r2SCAN predicts that orthorhombic CuCoPtS4 (space group Imma) (absolute temperature 600 K) has a median free path (heat carriers) of 75 nm, a median speed (heat carriers) of 2.9 km/s and a median lifetime (heat carriers) of 25 ps. r2SCAN+U gives triclinic Mo2Si4O7(PO4)4 (space group P-1) (absolute temperature 300 K) a frequency below which heat is carried in 100 nm grains (50%) of 105 cm-1 and a frequency below which heat is carried in 100 nm grains (90%) of 397 cm-1. r2SCAN+U predicts that Sr6FeIr2O12 (space group C2/m) (at 300 K) has a frequency below which heat is carried in 100 nm grains (50%) of 66 cm-1 and a frequency below which heat is carried in 100 nm grains (90%) of 210 cm-1. r2SCAN predicts that triclinic FeSi4P4 (space group P1) (absolute temperature 600 K) has a cubic forces at classical thermal displacements percent of harmonic of 18, a four phonon percent of heat carrying phonons scattering of 6 and a tunnelling percent of conductivity of 1.